We ran DFT (r2SCAN) on cubic BN (F-43m) with Si on 3.12% of the B sites (2.7×10²¹ cm⁻³) (periodic array of neutral dopants, at the undoped r2SCAN lattice) (remark: not checked against measurements) and found that its mean linear lattice strain if the cell were freed is 0.650 %, its linear lattice strain per dopant density is 2.45 Å³ and its calculated change in the band gap from the dopants' lattice strain alone is -0.026 eV.
When interstitial O near the interface of SiO2 on the polar faces of 4H-SiC (0.6 Å into the amorphous SiO2 from interface 2, the C face, (000-1), of 4H-SiC against SiO2, bonded to 1 C + 2 Si at charge +2, bonded to 2 Si at charge -2, Fermi level at the VBM of 4H-SiC, against O2 molecules) is calculated with DFT (r2SCAN) (remark: one site in one model; not checked against measurements), the formation energy (charge +1) is -1.05 eV, the formation energy (charge 0) is -2.24 eV, the formation energy (charge -1) is 0.22 eV and the formation energy (charge -2) is 2.54 eV.
We ran r²SCAN molecular dynamics on the recoil ejection of ZrF from the surface of (-111) surface of monoclinic ZrO₂, originally clean, then F-substituted (O replaced by 2 F, 0.8 per nm²) (E_kick = 21.11 eV away from the surface along its normal, on ZrF as a whole incl. bridging ligands, single run, 5 Zr-O, 1 Zr-F and 1 F-Zr anchoring bonds, Zr 1.15 Å below the topmost atom, 1.33 nm² cell, 0 K, fragment tracked as kicked atoms with attached ligands, dissociated ones removed) (remark: may be off, as the trajectory didn't conserve energy well) and found that its magnetic moment within the departing fragment's atomic spheres (at 105.12 fs) is 0.00 μB, its magnetic moment within the departing fragment's atomic spheres (at 148.75 fs) is 0.00 μB, its magnetic moment within the departing fragment's atomic spheres (at 211.45 fs) is 0.00 μB and its magnetic moment within the departing fragment's atomic spheres (at 289.43 fs) is 0.00 μB.
We ran r²SCAN+rVV10 on the band of the symmetric C-H stretch of CH3 bonded to Al (one mode per cell) at the reacting site after the step AlMe2(OiPr) → AlMe(OiPr)* + Me* on bare Mo(110) (1.1 nm² cell) (remark: such values missed their lab check in r2SCAN+rVV10; the product may have lower forms) and found that its harmonic wavenumber is 3001 cm-1, its anharmonic wavenumber (Morse estimate) is 2874 cm-1 and its harmonic wavenumber with D in place of H is 2154 cm-1.
When the reaction O-Co(C5H5)* + HCOOH → O-Co(O2CH)* + CpH (co-reactant's ligand exchange; following O-H* + CoCp2 → O-Co(C5H5)* + CpH; the grafted Co is bonded to one O and one OH of the surface) on hydroxylated (101) surface of α-cristobalite SiO₂, 4.9 OH nm⁻², all single silanols (1.63 nm² surface cell) is calculated with transition-state theory on rev-vdW-DF2//r²SCAN+rVV10 (remark: r2SCAN+rVV10 missed its lab check on barriers; a lower path may exist; a spin crossing wasn't calculated; its electronic state is in doubt; the products lie above the transition state; the reference surface isn't in its lowest form), the log10 of the rate of crossing the barrier in s⁻¹ (from the gas at 1 Torr, per free site, 200 °C) is 0.2, the log10 of the rate of crossing the barrier in s⁻¹ (from the gas at 1 Torr, per free site, 300 °C) is 0.4, the log10 of the rate of crossing the barrier in s⁻¹ (from the gas at 1 Torr, per free site, 400 °C) is 0.6, the log10 of the rate constant of crossing the barrier in s⁻¹ (from the adsorbed state, 100 °C) is -0.6, the log10 of the rate constant of crossing the barrier in s⁻¹ (from the adsorbed state, 200 °C) is 2.4 and the log10 of the rate constant of crossing the barrier in s⁻¹ (from the adsorbed state, 300 °C) is 4.3.
When an N atom (in C6H18N3Ti; bonded to 2 C and Ti) of the adsorbed product of the step O-H* + Ti(NMe2)4 → O-Ti(NMe2)3* + HNMe2 on surface-hydroxylated bixbyite-structured Y₂O₃(111) bearing 3.1 bridge-bonded OH per nm² (adsorption density 0.52 nm⁻²) is calculated with r²SCAN ΔSCF on r²SCAN+rVV10 geometries (remark: its lab check passed, but had no case like this; the product may have lower forms), the core-level N 1s binding energy (from the vacuum level of the adsorbate-free surface, calibrated to one measured line) is 402.38 eV.
When a Si-site vacancy close to the interface of a ZrO₂/SiO₂ bilayer on Si(001) (Si region, 7.2 Å from its upper (001) boundary with SiO₂ (interface no. 1), 4 Si in the site's first coordination shell) is calculated with HISS (remark: one site in one model; one charge is only metastable; a nearby site is lower; a lower state of another sort isn't counted; the same calculation in HSE06 missed its lab check), the transition level above valence band of Si (+2/+1) is -0.01 eV.
When Ti_B in cubic BN (charge 0, spin 1/2, about D2d symmetry, nucleus: B with 4 N at 1.56 to 1.57 Å, 3.61 Å from the atom with the most spin, mean of 4 alike) is calculated with hybrid DFT (HSE06) (remark: in a test radical the isotropic part was over 25% off the all-electron value), the isotropic ¹¹B hyperfine coupling a is 0.14 MHz and the axial ¹¹B hyperfine coupling b (A∥ = a + 2b) is 0.59 MHz.